r²SCAN + T-matrix and Boltzmann transport predicts that Si at an interstitial site (Si<sub>i</sub>) in ZnInGaO<sub>4</sub> [R3m, no. 160] (ordered model, charge +4, no free-carrier scattering, 1e20 defects/cm³) (remark: this method missed its lab check on dopants that give free carriers; the defect's scattering is probably a little low; the real, disordered material conducts heat much less well; rough, as an atom is too loosely held to be harmonic; its structure depends on the supercell's size) has a mean phonon-defect scattering rate (0.5 THz) of 3.5 ns⁻¹, a mean phonon-defect scattering rate (1 THz) of 78 ns⁻¹, a mean phonon-defect scattering rate (1.5 THz) of 130 ns⁻¹, a mean phonon-defect scattering rate (2 THz) of 260 ns⁻¹, a mean phonon-defect scattering rate (3 THz) of 130 ns⁻¹ and a mean phonon-defect scattering rate (4 THz) of 180 ns⁻¹. r²SCAN + T-matrix and Boltzmann transport predicts that a W dopant on a Si site (W<sub>Si</sub>) in 3C-SiC [F-43m, no. 216] (neutral, 2 unpaired electrons, 1e20 defects/cm³) (remark: this method missed its lab check; leaves out scattering by the defect's spin or reorientation) has a mean phonon-defect scattering rate (2 THz) of 5.4 ns⁻¹, a mean phonon-defect scattering rate (3 THz) of 490 ns⁻¹, a mean phonon-defect scattering rate (4 THz) of 170 ns⁻¹, a mean phonon-defect scattering rate (6 THz) of 53 ns⁻¹, a mean phonon-defect scattering rate (8 THz) of 70 ns⁻¹ and a mean phonon-defect scattering rate (12 THz) of 77 ns⁻¹.